Q: What does GGA-PBEsol give for a neutral Pt vacancy (next to 8 Mo and 4 W) in W3Mo3Pt2 in P-4m2 (32-atom cell, from the pure elements)?
A: The defect formation energy is 4.39 eV.

Task: estimate the rMS-RPBEl result for a Cs2HPbSb(010) slab in P2_1/m (13.9-Å-thick slab).
Answer: VBM depth below vacuum 2.43 eV

Q: What does HISS give for the (100) surface of MgPtPd4 in Cmmm (7.8 Å film)?
A: The computed electronic band gap is 0.00 eV.

Q: What does r²SCAN give for FeNi2Rh in I4/mmm?
A: The C12 is 205.1 GPa, the C13 is 166.2 GPa, the C33 is 322.1 GPa, the C44 is 130.6 GPa, the maximum spin magnetic moment on a single atom is 3.240 μ_B and the Voigt-Reuss-Hill Poisson ratio ν_VRH is 0.307.

Q: What does AM05 give for Ni substituting for Fe in monoclinic FeAsO4 in P21/c (1 in 8) (remark: not the ground state)?
A: The maximum spin magnetic moment on a single atom is 3.941 μ_B.

Q: What does r²SCAN give for a FeInRh2(110) slab in Fm-3m (4.4-Å-thick slab)?
A: The net spin moment is 1.13 Bohr magnetons per atom.

Task: estimate the r2SCAN+rVV10 result for Mn_Sn in 2H-tin(IV) sulfide in P-3m1 (substitution level 1/9).
Answer: computed maximum gap around the Fermi energy 1.145 eV and computed ε(lowest unoccupied) − ε(highest occupied) 1.145 eV
When undoped SnS2 (hexagonal, P-3m1) is measured, the band gap is 2.3 eV.

Q: What does r²SCAN give for V_Ge⁰ (site 2 of 2) in Ge2KRb3Zn2 in Pm (32-atom simulation cell) (remark: doubtful)?
A: The net spin magnetic moment per cell is 0.000 μ_B.

Task: estimate the TASK result for a 2D slab of Se4SnZr in P2_1/m (2-layer stack).
Answer: electron affinity χ 4.94 eV

Q: What does HSE give for V_Ga⁰ in Ga2NTa4 in Pbam (28-atom simulation cell)?
A: The DOS within ~0.4 eV of EF is 0.328 states/eV per atom.

Q: What does HSE give for a (100) thin film of GeIrLaN (slab thickness of about 10 Å, indexed in the ordered cell, Ir atoms nearest the surface replaced with Co) (remark: doubtful: the cells may be in different spin or electronic states, so their differences needn't come from the stated change)?
A: The net spin moment is 0.12 Bohr magnetons per atom.

Task: estimate the r²SCAN result for Ga substituting for Sn in Pd6SnBi2 in Cm (1 in 4).
Answer: lattice parameter a 5.708 Å, length of lattice vector b 5.708 Å, unit-cell edge length c 10.96 Å, average bond length at the dopant site (12 nearest neighbors) 2.785 Å and volumetric strain based on volume per atom -0.824 %